Computed values

Task: estimate the r2SCAN result for Cu2ZnSiTeS3 (Cm) (remark: signs depend on the cell's orientation).
Answer: ionic part of the EO coefficient r51 -0.61 pm/V, ionic part of the EO coefficient r13 -0.13 pm/V, ionic part of the EO coefficient r53 -0.29 pm/V, ionic part of the EO coefficient r33 0.04 pm/V, ionic part of the EO coefficient r31 -0.22 pm/V and ionic part of the EO coefficient r11 -0.34 pm/V

Q: What does r2SCAN and r2SCAN+rVV10 give for γ-selenium dioxide (Pmc21) (remark: signs depend on the cell's orientation)?
A: The ionic part of the EO coefficient r51 is 8.15 pm/V, the ionic part of the EO coefficient r33 is 6.20 pm/V, the ionic part of the EO coefficient r13 is 2.09 pm/V, the ionic part of the EO coefficient r42 is 1.94 pm/V and the ionic part of the EO coefficient r23 is -0.77 pm/V.

Q: What does r2SCAN give for ZnGaAlS4 (I-4) (remark: signs depend on the cell's orientation)?
A: The ionic part of the EO coefficient r63 is -0.32 pm/V, the ionic part of the EO coefficient r41 is -0.28 pm/V, the ionic part of the EO coefficient r51 is 0.05 pm/V and the ionic part of the EO coefficient r13 is -0.02 pm/V.

Q: What does r2SCAN give for yttrium oxytungstate (Y2WO6) (P212121) (remark: signs depend on the cell's orientation)?
A: The ionic part of the EO coefficient r63 is 3.39 pm/V, the ionic part of the EO coefficient r41 is 2.42 pm/V and the ionic part of the EO coefficient r52 is 0.75 pm/V.

Task: estimate the r2SCAN and r2SCAN+rVV10 result for SnSbBS4 (P21) (remark: signs depend on the cell's orientation).
Answer: ionic part of the EO coefficient r12 -10.1 pm/V, ionic part of the EO coefficient r22 -2.86 pm/V, ionic part of the EO coefficient r52 2.56 pm/V, ionic part of the EO coefficient r61 -1.50 pm/V, ionic part of the EO coefficient r43 -0.81 pm/V and ionic part of the EO coefficient r63 0.61 pm/V

Task: estimate the r2SCAN and r2SCAN+rVV10 result for In2SnTe4 (I-4) (remark: signs depend on the cell's orientation).
Answer: ionic part of the EO coefficient r41 -11.3 pm/V, ionic part of the EO coefficient r63 0.06 pm/V, ionic part of the EO coefficient r51 -1.80 pm/V and ionic part of the EO coefficient r13 -0.45 pm/V

Task: estimate the r2SCAN result for K2ZnSi2O6 (C2221) (remark: signs depend on the cell's orientation).
Answer: ionic part of the EO coefficient r63 0.77 pm/V, ionic part of the EO coefficient r41 0.22 pm/V and ionic part of the EO coefficient r52 0.01 pm/V

Task: estimate the r2SCAN result for wurtzite-derived Mg2SbN3 (remark: signs depend on the cell's orientation).
Answer: ionic part of the EO coefficient r33 2.12 pm/V, ionic part of the EO coefficient r23 -0.50 pm/V, ionic part of the EO coefficient r42 -0.44 pm/V, ionic part of the EO coefficient r51 -0.48 pm/V and ionic part of the EO coefficient r13 -0.55 pm/V